Computed values

orthorhombic BaCaIr2Ge6 (space group No. 38)
functional: r2SCAN
density of states within about 0.2 eV of the Fermi level: 0.365 states/eV per atom

ScMo2B4 (space group Immm)
functional: PET-OMAD-S (machine-learned potential)
remark: without LO-TO splitting
highest zone-center phonon: 715 cm⁻¹

tetragonal La3O4Br (space group No. 123)
functional: SG4
remark: without LO-TO splitting
highest zone-center phonon: 516 cm⁻¹

monoclinic Sr2HgO2Br2 (space group No. 12)
functional: PBEsol
shear modulus (Hill average): 15.32 GPa
Young's modulus (Hill average): 41.23 GPa
Poisson's ratio (Hill average): 0.345
longitudinal speed of sound in a polycrystal: 3.318 km/s
transverse speed of sound in a polycrystal: 1.613 km/s

orthorhombic MgTiN2 (space group No. 62)
functional: r2SCAN
remark: without LO-TO splitting
highest zone-center phonon: 756 cm⁻¹

orthorhombic HfWTi2C4 (space group No. 47)
functional: HSE06
calculated band gap: 0.00 eV

orthorhombic TiGeO4 (space group No. 65)
functional: LDA
remark: without LO-TO splitting
highest zone-center phonon: 822 cm⁻¹

HfNbTi2N4 (space group Cmmm)
functional: r2SCAN
density of states within about 0.2 eV of the Fermi level: 0.416 states/eV per atom

orthorhombic Mg2OS (space group No. 59)
functional: r2SCAN
longest distance from S to its first shell of neighbours: 2.806 Å

GaAlB2AsP3 (space group Pm)
functional: r2SCAN
hole mass (harmonic mean over directions): 0.264 m_e
highest zone-centre vibration of the computed cell: 713.9 cm⁻¹
energy of mixing from GaAlB2P4 and GaAlB2As4 in the Pm structure: -31.75 meV/atom

monoclinic RbKBi2F8 (space group No. 12)
functional: BEEF-vdW
remark: doubtful
hole mass (harmonic mean over directions): 4.095 m_e

CsRbNa2SeTe (space group P4mm)
functional: PET-MAD-S 1.6 (machine-learned potential)
volume: 35.3 Å³ per atom

CaTeO4 (space group P2/c)
functional: GW (G0W0@HSE06)
calculated smallest direct gap: 5.131 eV

Gd3ScO (space group Pm-3m), at 6 GPa
functional: AM05+U
remark: not the ground state
magnetic moment: 4.40 μB per atom

tetragonal CsRb2TlCl4 (space group No. 139)
functional: r2SCAN
volume: 37.2 Å³ per atom

tetragonal Hf2NbSb (space group No. 123)
functional: AM05
calculated band gap: 0.00 eV

YAl2B2N5 (space group Imm2)
functional: PBEsol
hole mass (harmonic mean over directions): 1.505 m_e

monoclinic YSc3O8 (space group No. 8)
functional: PBEsol
volume: 11.0 Å³ per atom

AlIn3P2Sb2 (space group Cm)
functional: r2SCAN+SOC
volume: 28.5 Å³ per atom

monoclinic NbWTiC3 (space group No. 8)
functional: r2SCAN
mean distance from the Ti site to its 6 nearest neighbours: 2.260 Å

cubic Sc3GaN (space group No. 221)
functional: HSE06
remark: doubtful: it includes the strain energy of another functional's geometry
formation energy: -1.27 eV per atom

tetragonal MgCdS2 (space group No. 115), (001) plane strained biaxially by -3.6%, remaining dimensions unchanged
functional: PET-OMat-S+D3(BJ) (machine-learned potential)
energy relative to the unstrained cell: 26.00 meV/atom
mean in-plane stress, positive in tension: -5.276 GPa

trigonal Pb2SrS3 (space group No. 164)
functional: LDA
remark: without LO-TO splitting
highest zone-center phonon: 252 cm⁻¹

trigonal CsGeSb (space group No. 156)
functional: SCAN
formation energy: -0.29 eV per atom